Simulation summary

According to optB88-vdW, a TlAlPAs(11-20) slab (P3m1, trigonal) (thickness t = 6.2 Å) has an ionization energy of 5.6 eV.
At the PBE+D3 level, a sheet of 10H-PbI2 (P3m1) (2 layers) shows an ionization energy of 6.3 eV.
At the PBE level, the (11-20) surface of Al3BAs4 (R3m) (7.7 Å film) shows an ionization energy of 5.0 eV.
According to AM05, an In3Al2P5(11-20) slab (R3m, rhombohedral) (thickness t = 8.2 Å) has an ionization energy of 5.3 eV.
According to PW91, a TiGeO4(100) slab (Cmmm, orthorhombic) (thickness t = 9.6 Å) has an ionization energy of 7.5 eV.
At the PBE level, the (0001) surface of K3P (P63/mmc) (10.1 Å film) shows an ionization energy of 2.1 eV.
According to HSE06@PBE, an AlIn5N6(10-10) slab (P31m, trigonal) (thickness t = 5.3 Å) has an ionization energy of 5.8 eV.
At the HSE06@PBE level, a Cs2NaBr3(11-20) slab (P-3m1, trigonal) (thickness t = 7.1 Å) shows an ionization energy of 6.2 eV.
At the HSE06@PBE level, a MgSiP2(010) slab (Pna21, orthorhombic) (thickness t = 12.1 Å) shows an ionization energy of 6.1 eV.
According to r2SCAN, a N-melilite La2Si3N4O3(100) slab (thickness t = 11.7 Å) has an ionization energy of 4.2 eV.
At the PBE level, a zinc-blende HfC(110) slab (F-43m, cubic) (thickness t = 14.3 Å) shows an ionization energy of 3.2 eV.
According to LDA, a MgPbO3(11-20) slab (R3c, rhombohedral) (thickness t = 10.8 Å) has an ionization energy of 7.2 eV.